Simulation summary

trigonal SrMg₂O₃ [P3̄m1] | GGA-PBEsol | static dielectric constant ε0: 14.9
tetragonal CdSr₂O₃ [I4/mmm], at 8 GPa | GGA-PBEsol (remark: doubtful) | static dielectric constant ε0: 24.3
ringwoodite (Mg₂SiO₄), -3.6% biaxial strain in the (001) plane | GGA-PBEsol | static dielectric constant ε0: 7.7 [lab value: unstrained Mg2SiO4 (forsterite, orthorhombic, Pnma): static permittivity = 6.2]
CsNa2Sb [Fm-3m] | GGA-PBEsol (remark: doubtful) | static dielectric constant ε0: 25.5
Sr2OsO6 [P-3] | GGA-PBEsol (remark: doubtful) | static dielectric constant ε0: 27.6
rhombohedral perovskite NbKO₃, -2% biaxial strain in the (11-20) plane | r2SCAN+D3(BJ) (remark: doubtful) | static dielectric constant ε0: 127.0 [lab value: unstrained NbKO3 (perovskite, Amm2): static permittivity = 700 (298 K)]
SrMgS2O8 [R-3] | GGA-PBEsol | static dielectric constant ε0: 9.4
orthorhombic InScYN₃ [Imm2] | GGA-PBEsol | static dielectric constant ε0: 52.9